## C20H8Se2 (space group P21/c)
r²SCAN+D3(BJ) results
directionally averaged hole effective mass (harmonic mean): 3.636 m0

## Hf2MgO5 (space group Cmcm)
GGA-PBEsol results
remark: doubtful
directionally averaged hole effective mass (harmonic mean): 1.005 m0

## Sn2H2Cl4 (space group P21/c), at 0.5 GPa
TM results
directionally averaged hole effective mass (harmonic mean): 2.006 m0

## tetragonal HfSrO3 (space group I4/mcm), -0.75% [110] uniaxial strain
r²SCAN results
remark: doubtful
directionally averaged hole effective mass (harmonic mean): 2.225 m0

## Al2YInN4 (space group P3m1)
GGA-PBEsol results
directionally averaged hole effective mass (harmonic mean): 0.477 m0
elastic modulus C11: 233.5 GPa
elastic modulus C12: 94.66 GPa
elastic modulus C13: 107.8 GPa
elastic modulus C33: 258.8 GPa

## BiAgCa2Te4 (space group P2/m)
LDA results
directionally averaged hole effective mass (harmonic mean): 0.233 m0

## C26H12S8 (space group P-1)
PBEsol+D3(BJ) results
remark: doubtful
directionally averaged hole effective mass (harmonic mean): 1.180 m0

## Hg2PdCs2Cl8 (space group C2/m)
M06-SX results
remark: doubtful
directionally averaged hole effective mass (harmonic mean): 4.567 m0

## C2Cl4N3P (space group Cmcm), -3% uniaxial strain along [001], other dimensions held
r²SCAN+rVV10 results
directionally averaged hole effective mass (harmonic mean): 1.789 m0
ΔE vs. the undeformed cell: 2.347 meV per atom
stress along the uniaxial loading direction (positive for tension): -1.490 GPa

## Al7PSb6 (space group I-4m2)
r²SCAN results
directionally averaged hole effective mass (harmonic mean): 0.221 m0

## AuCsSe2 (space group P4/mbm), pressure: 1 GPa
r²SCAN results
directionally averaged hole effective mass (harmonic mean): 1.012 m0

## AuSr2LiO4 (space group P4/mmm), +1% (001) biaxial strain
r²SCAN results
directionally averaged hole effective mass (harmonic mean): 1.359 m0
ΔE vs. the undeformed cell: 2.195 meV per atom
average in-plane stress (σxx + σyy)/2 (tensile > 0): 2.758 GPa